DFT results

Nb$_{2}$MnS$_{4}$Se$_{2}$ (P3m1, #156), nonmagnetic calculation | DFT-LDA | D(E) averaged from about 0.4 eV below to about 0.4 eV above E$_{F}$: 0.778 states/eV per atom